DFT results

[rev-vdW-DF2] an adlayer of CH2CHCH2 on Mo(111), 1.2 nm² cell: eΦ at an adsorbate coverage of 5.8 per nm² = 3.69 eV, average net Bader charge on each adsorbate at 5.8 nm^-2 = -0.70 e
[rev-vdW-DF2] layer of C(ads) on Si-terminated C49-TiSi2(021) (axis convention a < c < b), 1.36 nm² cell (remark: lies above a mixture of thinner and denser layers in rev-vdW-DF2): eΦ at an adsorbate coverage of 4.4 per nm² = 4.75 eV, average net Bader charge on each adsorbate at 4.4 nm^-2 = -2.20 e
[rev-vdW-DF2//r2SCAN+rVV10] Br-covered Al(111) at a coverage of 7.3 Br atoms/nm², starting from the clean surface, 0.83 nm² cell (remark: a rebuilt layer, which a real surface needn't reach; r2SCAN+rVV10 missed its lab check on level shifts): electron work function = 5.72 eV, change in surface work function compared with the surface before modification = 1.48 eV
[rev-vdW-DF2] NH2 overlayer on tetragonal MoSi2(110) (mixed Mo/Si termination), 1.25 nm² cell (remark: the surface itself rearranges; at best metastable in rev-vdW-DF2): eΦ at an adsorbate coverage of 15.2 per nm² = 3.07 eV, average net Bader charge on each adsorbate at 15.2 nm^-2 = -0.67 e